DFT results

When the reaction Al* + 3 F* + 2 pyridine(g) → Al vacancy + AlF3(py)2(g) (py = pyridine) at a top Al atom (originally bonded to 3 F and 3 O) on (0001) surface of fluorinated α-Al2O3, 10.2 F atoms/nm² (rebuilt surface, 1.37 nm² simulation cell) is calculated with rev-vdW-DF2//r2SCAN+rVV10 (remark: not checked against measurements; the starting site has a lower form; the surface has many rebuilt forms, and lower ones may exist), the energy change of the overall reaction per etched atom is 1.43 eV.
We ran r2SCAN+rVV10 on AlMe3 adsorbed on bare anatase TiO2(001) (coverage 0.78 per nm², intact) (remark: the real surface's reconstruction is left out; at best metastable, as a reacted form is lower in r2SCAN+rVV10; a bond of the surface opens) and found that its net charge of the adsorbed species by Bader partitioning is 0.34 e and its adsorption-induced vacuum level shift is 0.33 eV.
We ran LAK on r2SCAN geometries on an O atom (bonded to 1 In, 1 Ga and 2 Zn; 3.36 Å from the defect) (the lower in coupling of 2 such) at an O vacancy (charge 0; the missing O was bonded to 2 In and 1 Zn; nearest metals Zn at 1.7 Å, In at 1.9 Å, In at 2.4 Å, Zn at 2.9 Å and Zn at 3.1 Å) in amorphous InGaZnO4 (cooled at 270 K/ps) (remark: such values missed their lab check; a learned potential made the glass) and found that its oxygen-17 quadrupolar coupling C_Q is -3.09 MHz.
When O(i) diffusion in c-BN (path: the lowest for long-range travel, charge 0) is calculated with r2SCAN (remark: not checked against measurements), the Em is 2.17 eV, the volume of migration, defined as +∂Em/∂p is 1.3 Å3, the minimum ∂Em/∂ε_biax over orientations, (001) plane, tensile strain positive is -93 meV/%, the strain derivative of the migration barrier for biaxial strain in the (001) plane (tensile positive), maximum over orientations is 32 meV/%, the lowest (signed) strain coefficient of the migration energy among orientations, under uniaxial tension along [110] is -169 meV/% and the max. dE_m/dε over orientations (uniaxial stress ∥ [110], tensile ε > 0) is 201 meV/%.